Q: What does r²SCAN+D3(BJ) give for C8H7IO2Ru (space group P-1)?
A: The calculated direct gap Eg,dir is 2.574 eV.

Task: estimate the PBEsol result for ordered InTa0.5Nb0.5O4 (space group No. 3).
Answer: enthalpy of formation -2.40 eV per atom

Q: What does SevenNet-l3i5 (machine-learned potential) give for L11 PtCu (space group R-3m)?
A: The incompressibility is 183 GPa.

Task: estimate the PET-MAD-S 1.6 (machine-learned potential) result for ordered Hf0.75Zr0.25O2 (space group No. 38) (+3% biaxial strain in (001), no Poisson relaxation).
Answer: strain energy Es 36.87 meV per atom and direction-averaged in-plane stress σip (positive for tension) 16.57 GPa

Task: estimate the PBEsol result for CrLiTl2H6 (space group No. 164) (remark: without LO-TO splitting).
Answer: highest-frequency Γ mode without LO–TO splitting 1500 cm-1

Q: What does PET-OMat-S (machine-learned potential) give for BaAgAl3 (space group I4mm)?
A: The incompressibility is 50 GPa.

Task: estimate the TM result for C20H28Se4 (space group P-1).
Answer: directionally averaged hole effective mass (harmonic mean) 1.262 m₀

Task: estimate the PBEsol result for Pd6IrCr (space group No. 123) (remark: doubtful).
Answer: calculated density 12.81 g/cm^3, ⟨dNN⟩ 2.712 Å, lattice constant a 5.430 Å, length of lattice vector c 3.881 Å and mean Ir-site bond distance (CN = 12) 2.727 Å

Task: estimate the PBEsol result for PbGeIn2F10 (space group C2).
Answer: effective mass of electrons 0.61 m₀

Q: What does r²SCAN+D3(BJ) give for SiSeS (space group No. 57) (Pbcm ordering, 67% unlike pairs)?
A: The volume is 26.1 Å3/atom.

Q: What does LDA give for SiP4Se7 (space group No. 164)?
A: The volume is 19.5 Å3/atom.

Q: What does PBEsol+D3(BJ) give for Ba4PBiS (space group No. 107)?
A: The calculated direct gap Eg,dir is 0.473 eV.

Task: estimate the LDA result for ordered Zn0.5Hg0.5S0.25Se0.75 (space group No. 156) (under biaxial strain of +2.4% in the (0001) plane).
Answer: volume 24.4 Å3/atom

Q: What does PBEsol give for Sn3Sc3Si2 (space group No. 189) (+3.6% shear deformation between [1-100] and [11-20])?
A: The calculated energy band gap is 0.00 eV.

Experimentally, SrTiO3 (Pm-3m) has a band gap of 3.25 eV (perovskite, indirect).
Task: estimate the HSE06 result for cubic strontium titanium trioxide (space group No. 221).
Answer: calculated energy band gap 3.35 eV

Task: estimate the PBEsol result for Hf3PbO (space group Cmcm) (-2% biaxial strain in the (010) plane) (remark: doubtful).
Answer: strain energy Es 5.165 meV per atom